Simulation summary

With GGA-PBEsol, we obtain for zinc-blende SiGe a total energy with respect to the Cm structure of 11.04 meV per atom. Calculations on 3C-SiC with PET-MAD-S 1.6 (machine-learned potential) yield a total energy with respect to the Cm structure of -978.1 meV per atom.